{"formula": "NaIO3 (sodium iodate)", "sg": "R3m", "xc": "evGW0@r²SCAN", "calculated smallest direct gap [eV]": 4.568}
{"formula": "WO3 (tungsten(VI) oxide)", "sg": "P-42_1m", "case": "(001) in-plane biaxial strain of +0.75%", "observed": "unstrained WO3 (P21/c): smallest direct gap = 3.5 eV (direct optical gap, photoelectrochemical)", "xc": "HSE", "calculated smallest direct gap [eV]": 2.766}
{"formula": "Cd2InGa3O8", "sg": "R-3m", "case": "with the lattice vectors of Zn2InGa3O8", "xc": "HSE", "calculated smallest direct gap [eV]": 3.651}
{"formula": "Ti2Pt2GeSi", "sg": "R3m", "case": "-2.25% uniaxial strain along [0001], other dimensions held", "xc": "GW (G₀W₀@r²SCAN)", "calculated smallest direct gap [eV]": 1.804}
{"formula": "CsMg4P3", "sg": "P4/mmm", "xc": "HSE", "calculated smallest direct gap [eV]": 2.188}
{"formula": "Y2LuAlS6", "sg": "R3", "case": "with the lattice vectors of Y2ScAlS6", "xc": "r²SCAN", "calculated smallest direct gap [eV]": 2.853}
{"formula": "Al2Tl2SSe3", "sg": "P3m1", "xc": "HSE", "calculated smallest direct gap [eV]": 1.882}
{"formula": "delafossite silver aluminate", "sg": "R-3m", "case": "+1% (0001) biaxial strain, out-of-plane dimension fixed", "xc": "HSE", "calculated smallest direct gap [eV]": 4.219}
{"formula": "RbCdTlCl6", "sg": "P312", "case": "with the lattice vectors of CsCdTlCl6", "xc": "LDA", "calculated smallest direct gap [eV]": 2.306}
{"formula": "Ba2MgS2Br2", "sg": "I4/mmm", "case": "(100) in-plane biaxial strain of +1%", "xc": "HLE17", "calculated smallest direct gap [eV]": 3.480}
{"formula": "RbHS (rubidium hydrosulfide)", "sg": "Cmcm", "case": "with the lattice vectors of KHS", "xc": "r²SCANh", "calculated smallest direct gap [eV]": 4.461}
{"formula": "Al3PAsSb", "sg": "C222", "case": "uniaxial ε_[010] = -3%, ε⊥ = 0", "xc": "HSE", "calculated smallest direct gap [eV]": 1.766}
{"formula": "MgLi2SiTe4", "sg": "I-42m", "case": "+1% [100] uniaxial strain", "xc": "HSE", "calculated smallest direct gap [eV]": 2.272}
{"formula": "CO2", "sg": "P42/mnm", "xc": "r²SCANh", "calculated smallest direct gap [eV]": 8.496}
{"formula": "Ca2PtSe", "sg": "R-3m", "xc": "DD-RSH-CAM", "calculated smallest direct gap [eV]": 1.647}
{"formula": "Mg2Si2Bi3Sb", "sg": "C2", "xc": "HSE", "calculated smallest direct gap [eV]": 0.509}
{"formula": "MgAu2O4", "sg": "I4_1/a", "xc": "LDA", "calculated smallest direct gap [eV]": 1.531}
{"formula": "SnC", "sg": "R3m", "xc": "TASK", "calculated smallest direct gap [eV]": 1.298}
{"formula": "RbZnAuS2", "sg": "Cmme", "xc": "r²SCAN+SOC", "calculated smallest direct gap [eV]": 2.074}
{"formula": "Na4Br2IClF4", "sg": "Amm2", "xc": "LDA", "calculated smallest direct gap [eV]": 1.595}
{"formula": "H6O2ICl", "sg": "R3m", "case": "(0001) in-plane biaxial strain of -2%", "xc": "HSE12s", "calculated smallest direct gap [eV]": 5.606}
{"formula": "AlPbO3", "sg": "P-31m", "case": "+0.5% [11-20] uniaxial strain", "xc": "HSE12", "calculated smallest direct gap [eV]": 1.799}
{"formula": "Mg5SSe4", "sg": "I4/mmm", "case": "(001) in-plane biaxial strain of -0.75%", "xc": "GW (G₀W₀@r²SCAN)", "calculated smallest direct gap [eV]": 3.618}
{"formula": "sinoite (disilicon dinitride oxide)", "case": "-0.5% [001] uniaxial strain", "xc": "PBEsol+D3", "calculated smallest direct gap [eV]": 5.248}